First-principles data

At the PBEsol level, the platinum silicide Pt$_4$Si (space group P4/nmm) shows a heat of formation of -0.45 eV atom⁻¹. According to vdW-DF-cx, HgZn$_2$S$_2$Se (space group R3m) (remark: doubtful: it includes the strain energy of another functional's geometry) has a heat of formation of -0.66 eV atom⁻¹. According to LAK, Ti2SiC (space group P63/mmc) (remark: doubtful: it includes the strain energy of another functional's geometry) has a heat of formation of -0.79 eV atom⁻¹. According to r2SCAN, the Ca-In compound CaIn$_3$ (space group Pm$\bar{3}$m) has a heat of formation of -0.40 eV atom⁻¹. According to PBEsol, the Sc-Ti-Ni compound ScTiNi (space group P$\bar{6}$2m) has a heat of formation of -0.33 eV atom⁻¹. According to r2SCAN, SbAuF$_6$ (space group Fm$\bar{3}$m) has a heat of formation of -1.96 eV atom⁻¹. At the PBEsol level, PbZrPI (space group R3m) shows a heat of formation of -0.56 eV atom⁻¹. According to SCAN, Mg4Ta2O9 (space group P-3) (remark: doubtful: it includes the strain energy of another functional's geometry) has a heat of formation of -2.96 eV atom⁻¹. At the r2SCAN level, CrGa (space group Fd-3m) shows a heat of formation of 0.07 eV atom⁻¹. According to TM, the hafnium tantalum niobium nitride Hf$_3$Ta$_2$NbN$_6$ (space group P3m1) (remark: doubtful: it includes the strain energy of another functional's geometry) has a heat of formation of -1.51 eV atom⁻¹. At the PET-OMat-S (machine-learned potential) level, the Ta-Mo-W-Co compound TaMoW$_2$Co$_8$ (space group P3m1) shows a heat of formation of -0.05 eV atom⁻¹. According to PBEsol, ordered Ba$_{0.5}$Sr$_{0.5}$Si$_2$ (space group P2/m) has a heat of formation of -0.41 eV atom⁻¹.